Computed values

According to DFT (r2SCAN), Sc(ClO2)3 in R32, no. 155 (remark: without LO-TO splitting) has a highest zone-center phonon of 869 cm⁻¹.
At the r²SCAN+rVV10 level, Cs2SrCl4 in I4/mmm, no. 139 (remark: without LO-TO splitting) shows a highest zone-center phonon of 193 cm⁻¹.
According to r²SCAN+rVV10, ZnC2O4 in P21/c, no. 14 (remark: without LO-TO splitting) has a highest zone-center phonon of 1633 cm⁻¹.
At the hybrid DFT (HSE06) level, AgSiP in R3m, no. 160 (remark: without LO-TO splitting) shows a highest zone-center phonon of 527 cm⁻¹.
According to DFT (r2SCAN), LiBO2 in P21/c (remark: without LO-TO splitting) has a highest zone-center phonon of 1491 cm⁻¹.
At the DFT (r2SCAN) level, BeTiO3 in R3c, no. 161 (remark: without LO-TO splitting) shows a highest zone-center phonon of 899 cm⁻¹.
At the DFT (r2SCAN) level, LaSeF in P63/mmc, no. 194 (remark: without LO-TO splitting) shows a highest zone-center phonon of 300 cm⁻¹.
At the r²SCAN+rVV10 level, RhAsSe in P213, no. 198 (remark: without LO-TO splitting) shows a highest zone-center phonon of 279 cm⁻¹.
According to DFT (r2SCAN), Na2LiAlF6 in P21/c, no. 14 (remark: without LO-TO splitting) has a highest zone-center phonon of 642 cm⁻¹.
At the DFT (r2SCAN) level, Ga2SiO5 in Cmc21, no. 36 (remark: without LO-TO splitting) shows a highest zone-center phonon of 1076 cm⁻¹.
According to DFT (r2SCAN), CsHgNbTe4 in I-4, no. 82 (remark: without LO-TO splitting) has a highest zone-center phonon of 254 cm⁻¹.
At the DFT (r2SCAN) level, Ba2TiSi2O8 in P4bm, no. 100 (remark: without LO-TO splitting) shows a highest zone-center phonon of 1037 cm⁻¹.
According to DFT (r2SCAN), RbBiF6 in P42/m, no. 84 (remark: without LO-TO splitting) has a highest zone-center phonon of 586 cm⁻¹.
At the DFT (r2SCAN) level, NaInGe2O6 in C2/c (remark: without LO-TO splitting) shows a highest zone-center phonon of 888 cm⁻¹.
At the DFT (r2SCAN) level, Sm4O4Se3 in Amm2 (remark: without LO-TO splitting) shows a highest zone-center phonon of 514 cm⁻¹.
At the r²SCAN+rVV10 level, CsLiHf2S5 in Cmcm, no. 63 (remark: without LO-TO splitting) shows a highest zone-center phonon of 517 cm⁻¹.